Calculated properties

Within DFT-PBE, O incorporated on the N sublattice (ON) (site 2 of 4) in Mg$_{2}$GeSiN$_{4}$ [Pc, #7] (1 out of 16) is found to have a substitutional energy of -0.5 eV.

Nb substituting for Mo (site 1 of 3) in WMo3Se8 [Pmm2] (1 in 6) was studied in DFT (r2SCAN) (remark: doubtful: it includes the strain energy of another functional's geometry), where its substitutional energy equals -0.6 eV.

Ca substituting for Y in YRu2Si2 [I4/mmm] (1 in 5) was studied in DFT (r2SCAN), where its substitutional energy equals 1.1 eV.

Ga incorporated on the Mg sublattice (GaMg) in SrMg$_{2}$FeH$_{8}$ [P-3m1, #164] (1 out of 6) was studied in SevenNet-l3i5 (machine-learned potential), where its substitutional energy equals 1.2 eV.

Mo incorporated on the W sublattice (MoW) in tungsten tetraboride (WB$_{4}$) [Immm, #71] (+1.5% (001) epitaxial strain, dopant fraction 1/6) was studied in DFT-PBEsol, where its substitutional energy equals -0.3 eV.

Ta substituting for W in ZnWO4 [P2/c] (1 in 4) was studied in DFT-PBE (remark: doubtful), where its substitutional energy equals -0.2 eV.

Within PET-OMAD-S+D3(BJ) (machine-learned potential), Sb incorporated on the Se sublattice (SbSe) (site 2 of 3) in ordered MoSe$_{1.5}$Te$_{0.5}$ [P3m1, #156] (-1.5% (0001) epitaxial strain, dopant fraction 1/27) is found to have a substitutional energy of 1.4 eV.

Within MACE-MPA-0+D3(BJ) (machine-learned potential), Al incorporated on the Zn sublattice (AlZn) in B1 zinc oxide (1 out of 16) is found to have a substitutional energy of -2.7 eV.